Calculated properties

substitutional nitrogen (N_O) with additional hydrogen near the a-HfO2/a-InGaZn4O7 heterointerface, in the amorphous InGaZn4O7, 6.7 Å away from interface 1 by HISS (remark: one site in one model; not checked against measurements) → binding energy with respect to atomic H (positive = exothermic binding), q = 0 → 0 4.42 eV, dissociation energy for release of a free H atom, EF = E_CBM of a-InGaZn4O7 3.17 eV
substitutional tin (Sn_Ga) with additional hydrogen near the a-Al2O3/a-InGa3Zn2O8 heterointerface, in the amorphous InGa3Zn2O8, 0.7 Å away from interface 1 by DFT-HSE06 (remark: one site in one model; includes a wider rearrangement of the stack; not checked against measurements) → dissociation energy for release of a free H atom, EF = E_CBM of a-InGa3Zn2O8 3.04 eV
substitutional nitrogen (N_O) with additional hydrogen near the a-Al2O3/a-InGaZn4O7 heterointerface, in the amorphous InGaZn4O7, 6.4 Å away from interface 1 by DFT-HSE06 (remark: one site in one model; includes a wider rearrangement of the stack; not checked against measurements) → binding energy with respect to atomic H (positive = exothermic binding), q = +2 → +2 3.79 eV, binding energy with respect to atomic H (positive = exothermic binding), q = +1 → +1 3.28 eV, binding energy with respect to atomic H (positive = exothermic binding), q = 0 → 0 4.73 eV, binding energy of H relative to a free H atom (positive if bound), Fermi level at the VBM of amorphous InGaZn4O7 4.84 eV, dissociation energy for release of a free H atom, EF = E_CBM of a-InGaZn4O7 3.18 eV
Si dangling bond (backed by three C) with added H near the interface of nitrided SiO2 on the polar faces of 4H-SiC, 0.7 Å into the 4H-SiC from interface 1, the Si face, (0001), of 4H-SiC against nitrided SiO2 by HISS (remark: one site in one model; a lower structure may be missing; the same calculation in HSE06 missed its lab check) → binding energy with respect to atomic H (positive = exothermic binding), q = 0 → 0 3.93 eV, binding energy relative to an isolated H atom (positive if bound) with the Fermi level at the 4H-SiC valence band maximum 2.11 eV, Eb vs. free H atom (EF = Ev + Eg/2 in 4H-SiC, > 0 if bound) 3.93 eV, energy gain on capture of a neutral H atom from vacuum (Fermi level at the 4H-SiC conduction-band minimum, positive if exothermic) 3.56 eV
C on O's site with added H near the interface of amorphous SiO2 on amorphous InGaZnO4 (model 2), 1.7 Å into the amorphous SiO2 from interface 1 by DFT-HSE06 (remark: one site in one model; not checked against measurements) → binding energy with respect to atomic H (positive = exothermic binding), q = +1 → +1 4.05 eV, binding energy with respect to atomic H (positive = exothermic binding), q = 0 → 0 4.58 eV, energy gain on capture of a free H atom (positive if bound), Fermi level at the centre of the a-InGaZnO4 gap 3.54 eV, dissociation energy for release of a free H atom, EF = E_CBM of a-InGaZnO4 4.05 eV
N dangling bond (backed by three Ga) with added H near the interface of Al2O3 on GaN(0001), 1.3 Å deep in GaN, interface 2, N-face (000-1) GaN/Al2O3 by DFT-r2SCAN (remark: one site in one model; a lower structure may be missing; not checked against measurements) → binding energy with respect to atomic H (positive = exothermic binding), q = 0 → 0 4.79 eV, energy cost of removing the bound H as a free atom with the Fermi energy at the valence band edge Ev of GaN 4.79 eV, energy gain on capture of a neutral H atom from vacuum (Fermi level at the centre of the GaN gap, positive if exothermic) 4.57 eV, BE w.r.t. free H atom (positive = bound, EF at GaN CB edge) 3.39 eV
an O dangling bond (backed by one Si) with added H near the interface of SiO2 on Si0.75Ge0.25(001) strained to Si, 5.4 Å into the amorphous SiO2 from interface 1 by DFT-HSE06 (remark: one site in one model; has a partly filled orbital; a lower structure may be missing; this method missed its lab check) → binding energy with respect to atomic H (positive = exothermic binding), q = 0 → 0 5.43 eV
an N dangling bond (backed by two Si) with added H near the interface of Si3N4 on Si(001), 4.2 Å into the amorphous Si3N4 from interface 2 by DFT-HSE06 (remark: one site in one model; a lower structure may be missing; not checked against measurements) → binding energy with respect to atomic H (positive = exothermic binding), q = 0 → 0 4.98 eV, binding energy relative to an isolated H atom with the Fermi level at the Si valence band maximum (positive = bound) 4.48 eV, hydrogen binding energy referenced to the free atom for a Fermi level in the middle of the silicon band gap (positive when bound) 3.92 eV, binding energy referenced to a single H atom in vacuum (n-type limit with EF at the Si CBM, positive for exothermic binding) 3.36 eV